{"formula": "AlAs", "sg": "F-43m, cubic", "case": "[210] tensile deformation with full transverse and shear relaxation", "xc": "RPBE", "σ_true (tension, ε = 15%) [GPa]": 11.3, "σ_true (tension, ε = 17.5%) [GPa]": 12.5, "σ_true (tension, ε = 20%) [GPa]": 13.4, "σ_true (tension, ε = 22.5%) [GPa]": 14.0, "σ_true (tension, ε = 25%) [GPa]": 14.3, "σ_true (tension, ε = 26.4%) [GPa]": 14.3}
{"formula": "ZrN", "sg": "Fm-3m, cubic", "case": "[111] tensile deformation with full transverse and shear relaxation", "xc": "r2SCAN", "remark": "past the first instability in r2SCAN", "σ_true (tension, ε = 20%) [GPa]": 61.4, "σ_true (tension, ε = 22.5%) [GPa]": 67.5, "σ_true (tension, ε = 25%) [GPa]": 73.1, "σ_true (tension, ε = 27.5%) [GPa]": 78.1, "σ_true (tension, ε = 30%) [GPa]": 82.5, "σ_true (tension, ε = 32.5%) [GPa]": 86.3}